First-principles data

Calculations on a short-circuited W(110)/wurtzite ZnO(0001)/W(110) capacitor (8 cation planes thick, bcc W strained to fit the film, single domain, at the interface that the polarization points toward) with r²SCAN+rVV10 (remark: not checked against measurements; an interface reacted; the film reconstructed here) yield a vertical distance between the outermost film cations and the electrode's surface plane of 2.36 angstrom, an out-of-plane buckling of the electrode's atomic layer adjacent to the film of 0.12 angstrom, a σ$_{Bader}$ (electrode half next to the interface) of 4.21 e/nm², an average net charge on the film's outermost oxygen atoms from Bader analysis of -1.22 e and a max. height of film O above the film's terminating cation layer of 1.18 angstrom.

Calculations on a tetragonal P4mm PbTiO$_{3}$(001) ferroelectric capacitor with Ir(001) electrodes under short-circuit boundary conditions (16 cation planes thick, ending in TiO2 below and PbO above, fcc Ir strained to fit the film, abrupt single-domain model, polarized away from the top interface, at the interface that the polarization points away from) with r²SCAN+rVV10 (remark: not checked against measurements) yield a vertical distance between the outermost film cations and the electrode's surface plane of 2.58 angstrom, an out-of-plane buckling of the electrode's atomic layer adjacent to the film of 0.23 angstrom, a σ$_{Bader}$ (electrode half next to the interface) of 0.99 e/nm², an average net charge on the film's outermost oxygen atoms from Bader analysis of -1.12 e and a max. height of film O above the film's terminating cation layer of 0.45 angstrom.

With r²SCAN+rVV10, we obtain for the Ag(001)/PbTiO$_{3}$(001)/SrRuO$_{3}$(001) capacitor, listed top to bottom, with SrO-ended SrRuO$_{3}$ and tetragonal P4mm PbTiO$_{3}$, in short circuit (17 cation planes thick, ending in TiO2, cubic perovskite SrRuO3 and fcc Ag strained to fit the film, abrupt single-domain model, polarized away from the top interface, reached by spontaneous reversal from the opposite polarity, at the interface that the polarization points toward) (remark: not checked against measurements; the top electrode is strained by up to 5.0%; the film reconstructed here) a vertical distance between the outermost film cations and the electrode's surface plane of 1.94 angstrom, an out-of-plane buckling of the electrode's atomic layer adjacent to the film of 0.27 angstrom, a σ$_{Bader}$ (electrode half next to the interface) of -0.24 e/nm², an average net charge on the film's outermost oxygen atoms from Bader analysis of -1.29 e and a max. height of film O above the film's terminating cation layer of -0.19 angstrom.

Calculations on a shorted capacitor of tetragonal (P4mm) PbZr0.5Ti0.5O3 (001) between Pd(001) electrodes (16 cation planes thick, ending in (Zr,Ti)O2 below and PbO above, ordered alloy, fcc Pd strained to fit the film, single domain, polarized away from the top interface, at the interface that the polarization points toward) with r²SCAN+rVV10 (remark: not checked against measurements; an interface reacted) yield a vertical distance between the outermost film cations and the electrode's surface plane of 2.02 angstrom, an out-of-plane buckling of the electrode's atomic layer adjacent to the film of 0.00 angstrom, a σ$_{Bader}$ (electrode half next to the interface) of -1.84 e/nm², an average net charge on the film's outermost oxygen atoms from Bader analysis of -1.23 e and a max. height of film O above the film's terminating cation layer of -0.36 angstrom.

Calculations on a shorted capacitor of polar (Pca21) HfO2 (001) between Mo(110) electrodes (8 cation planes thick, bcc Mo strained to fit the film, abrupt single-domain model, polarization counted from cubic fluorite, with 1/2 H added for each outermost cation at its top interface, polarized toward the top interface, at the interface that the polarization points away from) with r²SCAN+rVV10 (remark: not checked against measurements) yield a vertical distance between the outermost film cations and the electrode's surface plane of 2.79 angstrom, an out-of-plane buckling of the electrode's atomic layer adjacent to the film of 0.26 angstrom, a σ$_{Bader}$ (electrode half next to the interface) of 3.12 e/nm², an average net charge on the film's outermost oxygen atoms from Bader analysis of -1.24 e and a max. height of film O above the film's terminating cation layer of 1.49 angstrom.

With r²SCAN+rVV10, we obtain for the Rh(111)/Pca2_1-Hf$_{0.5}$Zr$_{0.5}$O$_{2}$(111)/Rh(111) junction in short circuit (6 cation planes thick, ordered alloy, fcc Rh strained to fit the film, abrupt single-domain model, polarization counted from cubic fluorite, with 1/2 O removed and 1/2 N added for each outermost cation at its top interface, polarized away from the top interface, at the interface that the polarization points away from) (remark: not checked against measurements) a vertical distance between the outermost film cations and the electrode's surface plane of 2.72 angstrom, an out-of-plane buckling of the electrode's atomic layer adjacent to the film of 0.23 angstrom, a σ$_{Bader}$ (electrode half next to the interface) of 1.31 e/nm², an average net charge on the film's outermost nitrogen atoms from Bader analysis of -1.18 e, an average net charge on the film's outermost oxygen atoms from Bader analysis of -1.27 e and a max. height of film N above the film's terminating cation layer of 1.46 angstrom.

With r²SCAN+rVV10, we obtain for a short-circuited NiAl/PbTiO$_{3}$/NiAl (001) heterostructure with Ni-terminated NiAl and with PbTiO$_{3}$ in the tetragonal P4mm phase (16 cation planes thick, ending in TiO2 below and PbO above, CsCl-type NiAl strained to fit the film, abrupt single-domain model, polarized away from the top interface, at the interface that the polarization points toward) (remark: not checked against measurements) a vertical distance between the outermost film cations and the electrode's surface plane of 1.80 angstrom, an out-of-plane buckling of the electrode's atomic layer adjacent to the film of 0.00 angstrom, a σ$_{Bader}$ (electrode half next to the interface) of 0.48 e/nm², an average net charge on the film's outermost oxygen atoms from Bader analysis of -1.22 e and a max. height of film O above the film's terminating cation layer of -0.13 angstrom.

With r²SCAN+rVV10, we obtain for a shorted parallel-plate capacitor made of (0001)-oriented WZ AlN and (111)-oriented, titanium-terminated TiN electrodes (8 cation planes thick, rock-salt TiN strained to fit the film, abrupt single-domain model, with 1 N added for each outermost cation at its top interface, polarized toward the top interface, at the interface that the polarization points away from) (remark: not checked against measurements) a vertical distance between the outermost film cations and the electrode's surface plane of 2.63 angstrom, an out-of-plane buckling of the electrode's atomic layer adjacent to the film of 0.00 angstrom, a σ$_{Bader}$ (electrode half next to the interface) of 5.23 e/nm², an average net charge on the film's outermost nitrogen atoms from Bader analysis of -2.26 e and a max. height of film N above the film's terminating cation layer of 0.59 angstrom.

Calculations on the Cr(111)/Pca2_1-HfO$_{2}$(111)/Cr(111) junction in short circuit (6 cation planes thick, bcc Cr strained to fit the film, abrupt single-domain model, polarization counted from cubic fluorite, at the interface that the polarization points toward) with r²SCAN+rVV10 (remark: not checked against measurements; the electrode is strained by up to 5.6%) yield a vertical distance between the outermost film cations and the electrode's surface plane of 2.40 angstrom, an out-of-plane buckling of the electrode's atomic layer adjacent to the film of 0.09 angstrom, a σ$_{Bader}$ (electrode half next to the interface) of 0.30 e/nm², an average net charge on the film's outermost oxygen atoms from Bader analysis of -1.33 e and a max. height of film O above the film's terminating cation layer of 1.03 angstrom.